Crystal	Symmetry	Method	Calculated density [g/cm³]	Energy above the lowest-energy combination of other phases [meV atom⁻¹]	Cohesion energy [eV per atom]
Na4TeO5	C2/c	PBE	3.68	29	3.72
LiCuNb2Se4 (lithium copper niobium selenide)	Pnnm	r2SCAN+rVV10	6.74	83	4.70